{"compound": "orthorhombic iron monoboride (FeB)", "space_group": "Cmcm, orthorhombic", "system": "(111) facet", "method": "r²SCAN", "remark": "on (111), next to Fe", "kinetic barrier to dissociation of surface-bound H₂ with the r2SCAN meta-GGA [eV]": 0.21, "r2SCAN H₂(g) dissociative chemisorption barrier [eV]": 0.12, "transition-state energy ETS for dissociative adsorption of H₂ (r²SCAN) [eV]": 0.12}
{"compound": "anatase titanium(IV) oxide", "space_group": "I4₁/amd, tetragonal", "system": "Cu interstitial", "method": "r²SCAN, against HSE06's band edges", "deepest defect energy level (above the VBM or below the CBM, whichever is closer) [eV]": 1.50}
{"compound": "(100)-oriented perovskite lanthanum rhodium oxide surface", "method": "r²SCAN", "ionization potential [eV]": 4.3}
{"compound": "orthorhombic scandium telluride (Sc₅Te₂)", "space_group": "Cmcm, orthorhombic", "method": "r²SCAN+rVV10", "mean atomic volume [A^3/atom]": 23}
{"compound": "rhombohedral manganese iron silicide (Mn₃FeSi₄)", "space_group": "R3, rhombohedral", "system": "(022̄1) facet", "method": "r²SCAN", "surface energy [J/m²]": 2.0}
{"compound": "rhombohedral tristrontium aluminate (Sr₃Al₂O₆)", "space_group": "R3̄, rhombohedral", "system": "(213̄1) facet", "method": "r²SCAN", "remark": "may be polar", "surface energy [J/m²]": 1.2}
{"compound": "Zr4TlC3", "space_group": "P63/mmc", "method": "r²SCAN", "mass density [g/cc]": 7.94, "decomposition energy ΔEd (compound minus competing phases) [meV/atom]": 1, "cohesive energy [eV atom⁻¹]": 6.86, "density of states at the Fermi level [per eV per atom]": 0.23}
{"compound": "rhombohedral magnesium metastannate (MgSnO₃)", "space_group": "R3c, rhombohedral", "method": "r²SCAN, of the electrons alone, at long wavelengths", "birefringence": 0.007, "n": 1.935}